DFT results

An atomically thin sheet of W$_2$MoS$_3$Se$_3$ (biaxial in-plane strain ε = +3%) was studied in DFT (PBE), where its directional harmonic mean hole mass ⟨1/m$_h$*⟩⁻¹ equals 1.722 m_0, its total energy per atom referenced to zero strain equals 24.00 meV atom⁻¹ and its mean normal membrane stress (tension positive) equals 4.096 N/m.

Within DFT (r2SCAN), InGa$_2$P$_2$As [#156] (6 GPa) is found to have a directional harmonic mean hole mass ⟨1/m$_h$*⟩⁻¹ of 0.222 m_0.

Within DFT (LDA), HfWO5 [Pmn21] (remark: doubtful) is found to have a directional harmonic mean hole mass ⟨1/m$_h$*⟩⁻¹ of 1.516 m_0.

Within DFT (PBEsol), MgCdZnO$_3$ [#156] (biaxial ε$_∥$ = +1%, (11$\bar{2}$0) plane) is found to have a directional harmonic mean hole mass ⟨1/m$_h$*⟩⁻¹ of 1.070 m_0, a total energy per atom referenced to zero strain of 1.673 meV atom⁻¹ and an avg. in-plane stress (+ = tension) of 2.693 GPa.

Pb$_7$S$_5$Te$_2$ [#12] was studied in DFT (PBEsol) (remark: doubtful: the gap is so narrow that the bands may be inverted), where its directional harmonic mean hole mass ⟨1/m$_h$*⟩⁻¹ equals 0.130 m_0.

In2SiF6 [Fm-3m] was studied in DFT (LDA) (remark: doubtful), where its directional harmonic mean hole mass ⟨1/m$_h$*⟩⁻¹ equals 3.087 m_0.

CsCu$_2$Cl$_3$ [#63] was studied in revTPSS, where its directional harmonic mean hole mass ⟨1/m$_h$*⟩⁻¹ equals 3.513 m_0.

Within DFT (PBE), MgZnGa$_4$O$_8$ [#216] is found to have a directional harmonic mean hole mass ⟨1/m$_h$*⟩⁻¹ of 2.529 m_0.

Sn2Si3O10 [C2] (on the lattice of Ge2Si3O10) was studied in DFT (PBE) (remark: doubtful), where its directional harmonic mean hole mass ⟨1/m$_h$*⟩⁻¹ equals 4.262 m_0.

CaSnPbCl$_6$ [#149] was studied in revTPSS, where its directional harmonic mean hole mass ⟨1/m$_h$*⟩⁻¹ equals 0.870 m_0.

Within DFT (LDA), MgO is found to have a directional harmonic mean hole mass ⟨1/m$_h$*⟩⁻¹ of 0.843 m_0.

Within optB88-vdW, Ge3SiO8 [C2/m] is found to have a directional harmonic mean hole mass ⟨1/m$_h$*⟩⁻¹ of 1.333 m_0.

Within PBEsol+U+D3(BJ), Li$_3$Cu$_5$O$_4$ [#5] is found to have a directional harmonic mean hole mass ⟨1/m$_h$*⟩⁻¹ of 1.085 m_0.

Within GFN1-xTB (tight binding), W4SSe7 [P3m1] (+2.4% biaxial strain in the (0001) plane, other dimensions held) is found to have a directional harmonic mean hole mass ⟨1/m$_h$*⟩⁻¹ of 0.771 m_0, a total energy per atom referenced to zero strain of 13.46 meV atom⁻¹ and an avg. in-plane stress (+ = tension) of 4.602 GPa.

SiC$_3$ [#44] (+3% uniaxial deformation along [100]) was studied in GLLB-SC, where its directional harmonic mean hole mass ⟨1/m$_h$*⟩⁻¹ equals 0.424 m_0.

ordered Ga$_{0.6}$Al$_{0.4}$P [#160] (lattice fixed to that of Ga$_3$Al$_2$As$_5$) was studied in PBE+D4, where its directional harmonic mean hole mass ⟨1/m$_h$*⟩⁻¹ equals 0.207 m_0.